Computed values

2H-SiC (space group P63mc); PBEsol+D3(BJ); elastic tensor component C$_{44}$: 149.9 GPa; Poisson's ratio from the Hill-averaged bulk and shear moduli: 0.176; estimated Vickers hardness (empirical correlation): 27.97 GPa; longitudinal sound velocity v$_l$ (polycrystalline): 12.09 km/s; transverse acoustic velocity v$_T$ in polycrystalline form: 7.577 km/s; elastic Debye temperature θ$_D$: 1141 K [measured: SiC (3C, F-43m): Debye temperature 1200 K (quoted as acoustic-phonon Debye temperature, approximate); SiC (phase not stated): Poisson's ratio 0.17 (single crystal), Knoop hardness 2500 kgf/mm² (CVD), longitudinal speed of sound 11.94 km/s (ceramic, sintered, 3.16 g/cm3), transverse speed of sound 7640 m/s (ceramic, density 3.1 g/cm3, acoustic microscopy pulse echo)]
CeAgOS (space group No. 129); MACE-MPA-0 (machine-learned potential); elastic tensor component C$_{44}$: 38.37 GPa; frequency of the highest optical mode at Γ in the computed cell: 370.8 cm-1; Poisson's ratio from the Hill-averaged bulk and shear moduli: 0.276; longitudinal sound velocity v$_l$ (polycrystalline): 4.394 km/s; transverse acoustic velocity v$_T$ in polycrystalline form: 2.443 km/s; elastic Debye temperature θ$_D$: 309.8 K